Computed values

[DFT (r2SCAN)] tetragonal P42/nmc HfO2 with La and Nb substituting 6.25% and 6.25% of the cations, respectively, zero pressure, one Hf28La2Nb2O64 SQS (remark: not checked against measurements; the tetragonal cell is distorted, and is tetragonal only on average): shortest edge of the pseudocubic cell = 5.101 Å, middle edge of the pseudocubic cell = 5.120 Å, longest edge of the pseudocubic cell = 5.227 Å
[transition-state theory on r2SCAN+rVV10] beta-Si3N4 (0001) with 6.0 OH and 6.0 NH groups per nm², reaction O-H* + Ru(tmm)(CO)3 → O-Ru(CO)3(tmm·H)* (Ru(tmm)(CO)3 = tricarbonyl(trimethylenemethane)ruthenium) at a full inhibitor layer of bis(dimethylamino)dimethylsilane (bound by SiMe2(NMe2)2 + H* → SiC4H12N* + C2H7N; 2.0 per nm²), A = 1.50 nm², P = 10 Pa (remark: not checked against measurements; a structure isn't fully relaxed; from a constrained structure, not a true saddle; the final products' energy is unknown; the slab has a lower form; with estimated vibrations): log10 of the net rate per site in s⁻¹, ignoring competing reactions (150 °C) = -43.7, log10 of the net rate per site in s⁻¹, ignoring competing reactions (250 °C) = -35.5, log10 of the net rate per site in s⁻¹, ignoring competing reactions (350 °C) = -29.9
[LC-ωPBE-D3(BJ)/SMD//B3LYP-D4] hydrolytic cleavage of the yttrium–oxygen bond of the Y2O3 model compound Y(OH)2(H2O)-OY(OH)2(H2O) by H3O⁺ in aqueous acid, 3 additional explicit water molecules, 1 M etchant, hydrolysis (remark: this method missed its lab check; includes the metal's uptake of water; the metal may hold too few waters; forms with a further bridge, which can be much lower, were left out): Gibbs energy of the reactant complex relative to the separated reactants (25 °C) = -114.8 kJ/mol, Gibbs energy of the transition state relative to the separated reactants (Y-O breaks, 25 °C) = -62.1 kJ/mol, Gibbs energy of the product complex relative to the separated reactants (25 °C) = -78.4 kJ/mol
[harmonic transition-state theory on r2SCAN+rVV10//rev-vdW-DF2] the reaction W((CH3)3CN)2(N(CH3)2)2* → W((CH3)3CN)2(CH3NCH2)(N(CH3)2)* + H* on Si-terminated tetragonal WSi2(112) (remark: the same calculation in rev-vdW-DF2 missed its lab check on barriers): log10 of the forward rate constant in s⁻¹ (200 °C) = -5.9, log10 of the forward rate constant in s⁻¹ (300 °C) = -2.5, log10 of the forward rate constant in s⁻¹ (400 °C) = -0.2, log10 of the backward rate constant in s⁻¹ (300 °C, per site at unit coverages) = -8.3, log10 of the reaction probability per collision from the gas (300 °C) = 0.0
[PBEsol ΔSCF on HSE06 geometries] SiO2 on Si(001) (model 2), Si atom (bonded to 1 O at 1.65 Å and 3 Si at 2.33 to 2.50 Å; 2.5 Å from the defect's centre; 2.4 Å into the Si from the interface) at interstitial H (charge -1; at the interface) in a stack (remark: atoms' shifts narrowly missed their lab check; one small model of the interface; the frozen core made Si's shifts 12% too large in test molecules): core-level Si 2p binding-energy shift (relative to the same atom without the defect) = -0.96 eV, initial-state part of the Si 2p shift (relative to the same atom without the defect) = -0.87 eV, final-state (screening) part of the Si 2p shift (relative to the same atom without the defect) = -0.09 eV
[PBEsol on r2SCAN geometries] AlN (aluminum nitride) (#186), Na on an interstitial site at the growth-type I1 stacking fault on (0001), charge state +1 (remark: not checked against measurements): segregation energy (on the lowest site in the fault, negative if bound, from the side of the polar fault on which the guest's energy is lower) = 1.175 eV, segregation energy (on the lowest site near the fault, negative if bound, from the side of the polar fault on which the guest's energy is lower) = 0.005 eV
[DFT (r2SCAN)] amorphous In-Ga-Zn oxide (In:Ga:Zn = 4:2:3), O atom (of those within 4 Å) whose 1s level changes most at an O vacancy holding one H (charge +1) (remark: such values missed their lab check; a learned potential made the glass; some sites include a lasting rearrangement of the glass): size of the quadrupole coupling C_Q of ¹⁷O (mean over 18 sites) = 3.42 MHz, size of the quadrupole coupling C_Q of ¹⁷O (lowest of 18 sites) = 1.69 MHz, size of the quadrupole coupling C_Q of ¹⁷O (highest of 18 sites) = 6.38 MHz, scatter (1σ) of the size of the quadrupole coupling C_Q of ¹⁷O (over 18 sites) = 1.51 MHz
[dielectric-dependent range-separated hybrid r2SCAN] F on Se's site in free-standing monolayer 1T-PtSe2: most stable charge with Fermi level in mid gap = 0.00 e, highest stable charge = 1 e, lowest stable charge = -1 e
[DFT (r2SCAN)] interstitial hydrogen in amorphous indium zinc oxide (In:Zn = 1:3), structure 2, 153 atoms per cell, E_F = E_C, μ = ½E(H2) (remark: a learned potential made the glass; not checked against measurements; the trap may ionise in a larger cell; includes a lasting rearrangement of the glass): formation energy at the most stable site (charge -1, as a hydroxyl beside two trapped electrons) = 0.76 eV
[r2SCAN-D4/SMD//B3LYP-D4] oxidative attack of H2O2 on the Si–Si bond of Si(OH)3–SiH3 (a cluster representing silicon) in water, stepwise oxidation mechanism, 3 additional explicit waters, etchant concentration 1 mol/L (remark: this method missed its lab check; in ωB97M-V/SMD it lies below a neighboring minimum, so is no barrier from that side): Gibbs energy of the first transition state relative to the separated reactants (Si-O forms and H transfer, 25 °C) = 57.4 kJ/mol, Gibbs energy of the second transition state relative to the separated reactants (H transfer, 25 °C) = 46.2 kJ/mol
[DFT (r2SCAN)] a-InGaZnO4 cooled at a rate of 270 × 10¹² K/s, O atom (bonded to 2 In and 2 Zn; 2.78 Å from the defect) at an O vacancy (charge +2; the missing O was bonded to 1 In, 1 Ga and 2 Zn; nearest metals In at 2.4 Å, Zn at 2.4 Å, Ga at 2.6 Å, Zn at 3.0 Å and Zn at 3.2 Å) (remark: such values missed their lab check; a learned potential made the glass): quadrupole coupling C_Q of ¹⁷O = 2.48 MHz, field-gradient asymmetry η = 0.64
[LC-ωPBE-D3(BJ)/SMD//B3LYP-D4] the aqueous oxidation of the Si-Si bond of Si(OH)3-SiH2OH (a cluster model of silicon) by HO2⁻, 3 further explicit waters, etchant at 1 mol/L, an alternative to the lowest path found, multistep oxidation (remark: this method missed its lab check): Gibbs energy barrier at 25 °C (largest rise from the reactants or any minimum reached first) = 47.3 kJ/mol
[CCSD(T)//ωB97X-D3(BJ)] gas-phase dissociative ionization e⁻ + AsH(OMe) → AsH⁺ + OCH3 + 2 e⁻ (remark: not checked against measurements): thermochemical threshold energy at 0 K = 12.34 eV
[HSE06 ΔSCF on r2SCAN geometries] m-hafnium oxide, (S_O–F_i) defect complex, charge +1, on the O site with 3 Hf at 2.04 to 2.14 Å, atom: Hf with 6 O at 2.07 to 2.23 Å, 1 F at 2.16 Å and 1 S at 2.93 Å, 2.2 Å from the defect (remark: such values missed their lab check, which had only other elements; the frozen core may make Hf's shifts 10 to 20% too large): core-level Hf 4f binding-energy shift (relative to the perfect crystal) = 0.43 eV
[LAK on r2SCAN geometries] amorphous In-Ga oxide (In:Ga = 1:1), O atom (bonded to 2 In and 1 Ga at 1.84 to 2.20 Å) (the higher in coupling of 2 such), defect-free, quenched sample 2 (remark: such values missed their lab check; a learned potential made the glass): quadrupole coupling C_Q of ¹⁷O = 5.99 MHz
[harmonic transition-state theory on RPBE//rev-vdW-DF2] reaction AlH(N(CH3)2)* → Al(N(CH3)2)* + H* on Al-terminated RuAl(100): log10 of the forward rate constant in s⁻¹ (200 °C) = 3.4, log10 of the forward rate constant in s⁻¹ (300 °C) = 5.1, log10 of the forward rate constant in s⁻¹ (400 °C) = 6.4, log10 of the backward rate constant in s⁻¹ (300 °C, per site at unit coverages) = 8.9
[ωB97M-V//ωB97X-D3(BJ)] the gas-phase dissociation Sn(OAc)2⁺ → Sn(OAc)⁺ + OAc (remark: not checked against measurements): dissociation energy at 0 K = 2.08 eV
[hybrid DFT (HSE06)] wurtzite ZnO with Y on 8.33% of the cation sites and compensating vacancies on 4.17% of the cation sites, stress-free, one quasi-random Zn42Y4O48 cell (remark: not checked against measurements): lattice constant a = 3.263 Å, lattice constant c = 5.265 Å
[harmonic transition-state theory on r2SCAN+rVV10//rev-vdW-DF2] CCHO* → CCO* + H* on Ir(211) (remark: the same calculation in rev-vdW-DF2 missed its lab check on barriers): log10 of the forward rate constant in s⁻¹ (200 °C) = 7.0, log10 of the forward rate constant in s⁻¹ (300 °C) = 8.2, log10 of the forward rate constant in s⁻¹ (400 °C) = 9.1, log10 of the backward rate constant in s⁻¹ (300 °C, per site at unit coverages) = 4.4
[PBE0-D3(BJ)//ωB97X-D3(BJ)] F⁻ production by DEA to gas-phase MnO2F with MnO2 as the neutral fragment (remark: not checked against measurements; a ground state's spin is unsure): thermochemical threshold energy at 0 K = 0.98 eV
[r2SCAN + Landauer transport] Mn on the Co site at the Σ11 (113)[1-10] symmetric tilt grain boundary of fluorite-structured CoSi2, GB solute coverage = 1.07 atoms nm⁻² (remark: this method missed its lab check on pure metals' clean boundaries; the functionals differ widely on the added resistance; what a magnetic solute adds depends strongly on the functional; the functionals differ on the solute's moment; may not be converged): specific resistance added to the clean boundary's = -0.14 fΩ m², specific resistance = 1.84 fΩ m², mean electron reflection probability = 59.6 %, Landauer conductance per area = 0.3237 ×10¹⁵ S/m²
[rev-vdW-DF2 + harmonic transition-state theory] inward diffusion of H at the Ni-terminated δ-Ni2Si(100) surface, axes b < a < c, 1.9 H atoms/nm², from its most stable site on the surface to that up to 2.15 Å deep, no tunneling (remark: not checked against measurements): log10 of the rate constant in s⁻¹ (200 °C) = 2.4, log10 of the rate constant in s⁻¹ (300 °C) = 4.3, log10 of the rate constant in s⁻¹ (400 °C) = 5.6
[PBEsol on rescaled r2SCAN geometries] NiSi2 (nickel disilicide) (#225), isolated 1.24 nm thick (111) slab, 12 atomic planes, both sides ending in Si 0.78 Å above the adjacent Ni plane as cut, ordered H overlayer adsorbed on the upper side at 8 atoms nm⁻², current in the [1-21] direction at 300 K (remark: not checked against measurements): ballistic conductance per width (Fermi level shifted by -0.2 eV) = 8.05 G₀/nm, ballistic conductance per width (Fermi level shifted by -0.1 eV) = 7.80 G₀/nm, ballistic conductance per width (Fermi level shifted by +0.1 eV) = 8.86 G₀/nm, ballistic conductance per width (Fermi level shifted by +0.2 eV) = 8.89 G₀/nm
[DFT (r2SCAN)] non-crystalline In–Ga–Zn oxide with [In]:[Ga]:[Zn] = 1:3:6, O atom (bonded to 4 Zn; 2.87 Å from the defect) at an O vacancy (charge 0; the missing O was bonded to 4 Zn; nearest metals Zn at 1.6 Å, Zn at 1.7 Å, Zn at 1.8 Å, Zn at 1.9 Å and Zn at 2.7 Å) (remark: such values missed their lab check; a learned potential made the glass): quadrupole coupling C_Q of ¹⁷O = 3.05 MHz, field-gradient asymmetry η = 0.09
[r2SCAN-D4//ωB97X-D3(BJ)] the gas-phase dissociative electron attachment e⁻ + GaMe2Ph → GaMe2 + Ph⁻ (remark: not checked against measurements): thermochemical threshold energy at 0 K = 2.61 eV
[HSE06 on r2SCAN geometries] non-crystalline In–Ga–Zn oxide with [In]:[Ga]:[Zn] = 3:1:2, In atom (bonded to 5 O at 2.04 to 2.25 Å), sample 4, generated by quenching, no defect introduced (remark: such values missed their lab check, which had only other elements; a learned potential made the glass): quadrupole coupling C_Q of ¹¹⁵In = 209 MHz
[DFT-PBEsol] m-ZrO2 (space group P21/c) with substitutional La at 12.5% of cation sites and F at 6.25% of anion sites, zero pressure, one Zr28La4O60F4 SQS (remark: not checked against measurements): energy relative to the polar Pca21 phase = -28.8 meV per formula unit
[ωB97X-D3(BJ)] gaseous TaO2F, name: fluorodioxotantalum: Ta-O distance (center to ligand) = 1.727 Å, Ta-F distance = 1.903 Å, F-Ta-O angle = 112 degrees, O-Ta-O angle = 108 degrees
[HISS] an N vacancy near the interface of Si3N4 on Si(001), 2.3 Å into the amorphous Si3N4 from interface 2, at a site bonded to 3 Si, Fermi level at the VBM of Si, against N2 molecules (remark: one site in one model; includes a wider rearrangement of the stack; probably a metastable form; not checked against measurements): formation energy (charge -1) = 5.15 eV
[r2SCAN+rVV10] bare Cu(111), reaction benzaldehyde → C7H5O* + H* (by C-H scission), 0.88 nm² cell: Bader charge of the reacting Cu atom at the transition state = 0.12 e, Bader charge of the reacting C atom at the transition state = 0.91 e, Bader charge of the reacting H atom at the transition state = -0.15 e
[PBE0-D3(BJ)] gas-phase reaction Ru(vtms)(CO)4 → Ru(CO)4 + SiMe3(vinyl), vtms: vinyltrimethylsilane: shortest Ru-C distance to the leaving ligand in the reactant = 2.219 Å, longest Ru-C distance to the leaving ligand in the reactant = 2.246 Å, total Wiberg-Mayer bond order to the leaving ligand = 0.80, Bader charge on the leaving ligand in the reactant = -0.17 e, electronic dissociation energy to unrelaxed fragments = 237 kJ/mol
[rev-vdW-DF2] loss of one O atom from adsorbed CH3O to the surface, forming CH3* and O*, on Si-terminated MoSi2(112) in the tetragonal phase: C-O distance in the transition state (breaking bond) = 2.27 Å, magnitude of the transition state's imaginary frequency (rigid slab) = 257 cm-1, net Bader charge on the adsorbate in the transition state = -1.39 e, zero-point correction to the forward barrier = -0.16 eV